formula  space group  case  functional  remark  result
non-crystalline In-Ga oxide of metal composition In:Ga = 3:1  -  O atom (bonded to 4 In; 3.97 Å from the defect) at interstitial H (charge -1; as H on metal; nearest metals In at 1.8 Å, In at 2.1 Å, In at 2.3 Å, In at 2.8 Å and In at 3.5 Å)  r2SCAN  such values missed their lab check; a learned potential made the glass; usually not the lowest form at this charge  C_Q(¹⁷O) -1.43 MHz; quadrupolar asymmetry parameter ηQ 0.71
TaSi2 (tantalum disilicide)  P6222, No. 180  suspended (0001)-oriented film, 0.66 nm in thickness,, 3 atomic layers  PBEsol on rescaled r2SCAN geometries  -  Fermi-level DOS per atom 0.948 states/(eV atom)
near-interface N_O plus H in an a-Al2O3/a-In3GaZn2O8 stack  -  2.4 Å into the amorphous In3GaZn2O8 from interface 1  HSE06  one site in one model; the passivant doesn't stay bonded at the defect; its depth differs with its charge; this method missed its lab check  Fermi-contact term A_iso for N-14, atom of highest spin density, q = +5 45.2 MHz
HfSiO4  I41/amd  Fe on Hf's site, charge +1, spin 7/2, about C1 symmetry, nucleus: O with 1 Si at 1.61 Å and 1 Hf at 2.20 Å, 2.43 Å from the atom with the most spin  r2SCAN on HSE06 geometries  in a test radical the isotropic part was over 25% off the all-electron value  a_iso(¹⁷O) -14.1 MHz; anisotropic ¹⁷O hyperfine coupling constant b (A∥ = a + 2b) -7.34 MHz
Ru  P63/mmc  ordered alloy with Sb on 1 of 16 Ru sites, neutral Ru15Sb cell of symmetry P-6m2, in tension along [0001], other stresses relaxed  r2SCAN  run without spin, though a magnetic state lies lower at the highest stress  true tensile stress at 10.9% strain 33.4 GPa; true tensile stress at 12.5% strain 32.4 GPa
θ-TaN  P-6m2  S migration by the vacancy mechanism, path: the lowest for long-range travel within one plane, on N's site, paired with a vacancy of N  RPBE  a rival form or path lies close; not checked against measurements  ΔP_min, lowest principal value of the transition-state elastic dipole tensor less the orientational average of the ground-state one (P > 0 for expansion) -0.7 eV; ΔP2 (ΔP1 ≤ ΔP2 ≤ ΔP3), principal values of the saddle-point elastic dipole minus the orientation-averaged ground-state dipole, positive = expansive 6.1 eV; largest eigenvalue of ΔPij = Pij(saddle) − ⟨Pij(ground state)⟩ averaged over orientations (positive for lattice expansion) 10.5 eV
the reaction Mo(NH)Br4* → Mo(HBr)NBr3* on Mo/N-terminated β-Mo2N(001)  -  -  optB88-vdW//rev-vdW-DF2  the same calculation in rev-vdW-DF2 missed its lab check; no saddle was found on the path  Ea along the proposed path (from the adsorbed reactant) 1.65 eV
gas-phase formation of WH2(O)2 and BH2Cl from WH(O)2Cl and BH3 via ligand exchange  -  -  PBE0-D3(BJ)//ωB97X-D3(BJ)  not checked against measurements  ΔH_rxn at 298 K 51.5 kJ mol⁻¹
OH-terminated amorphous SiO2 (4.1 OH nm⁻²)  -  band of the rock of CH3 bonded to C (mixed with the rock of CH2 bonded to C and O; the highest in wavenumber of 3 such; one mode per cell) at the reacting site after the step O-H* + SiMe3(OEt) → O-SiMe2(OEt)* + CH4, 1.5 nm² cell  r2SCAN+rVV10  such values missed their lab check in r2SCAN+rVV10; one small patch, and a learned potential made the glass; the product may have lower forms  harmonic vibrational wavenumber ν̃ 1169 cm⁻¹
ferroelectric orthorhombic hafnium oxide  -  titanium-aluminum pair (Ti_Hf–Al_Hf), in its lowest form at each charge  r2SCAN  the pair may not be bound; the supercell may bias an open shell's anisotropy; not checked against measurements  sensitivity of the defect formation energy to biaxial tensile strain in the (001) plane, charge state -2, electron chemical potential at the VBM -25 meV/%; strain derivative of the defect formation energy under uniaxial tension along [100], charge state -2, Fermi level at the VBM -21 meV/%
amorphous In-Ga-Zn-O (In:Ga:Zn = 3:2:1)  -  In atom (neighbours O at 2.05, 2.11, 2.11, 2.13 and 2.28 Å; nearest metal Ga at 2.84 Å; 2.27 Å from the defect) at an O vacancy (charge +2; the missing O was bonded to 1 In, 2 Ga and 1 Zn; nearest metals In at 2.3 Å, Ga at 2.3 Å, Ga at 2.4 Å, Zn at 2.9 Å and Ga at 3.0 Å)  r2SCAN  not checked against measurements; a learned potential made the glass; without the cell's charged background, about 0.2 eV higher per unit of positive charge; with the core hole its sign may differ  initial-state chemical shift of the In 1s binding energy from its mean in the defect-free film 0.47 eV; defect-induced initial-state shift in the In 1s binding energy of the same atom 0.50 eV
non-crystalline In-Zn oxide of metal composition In:Zn = 1:3  -  metal with a share of the trapped electrons at an O vacancy holding one H (charge -1; with two electrons trapped on metals)  HSE06 ΔSCF on r2SCAN geometries  not checked against measurements; a learned potential made the glass; without the cell's charged background, about 0.2 eV higher per unit of positive charge; most sites may ionize in a larger cell; some sites aren't minima in HSE06; some sites include a lasting rearrangement of the glass; most sites are probably less stable than at charge +1  average Zn 2p chemical shift at 25 zinc sites from the mean zinc binding energy in the defect-free film 0.08 eV; min. ΔBE(Zn 2p) (25 Zn sites, vs. mean Zn BE of the defect-free film) -0.44 eV; highest zinc 2p binding-energy shift among the 25 sites occupied by zinc, with that element's mean in the defect-free film taken as zero 0.47 eV; Zn 2p ⟨ΔEb⟩ over the 7 sites with bonds to 2 O (zero at the mean Zn binding energy of the film without defects) 0.26 eV; chemical shift of the Zn 2p binding energy with respect to its average in the defect-free film, averaged over the 3 Zn atoms bound to 2 O and 1 H 0.24 eV; Zn 2p ⟨ΔEb⟩ over the 14 sites with bonds to 3 O (zero at the mean Zn binding energy of the film without defects) -0.05 eV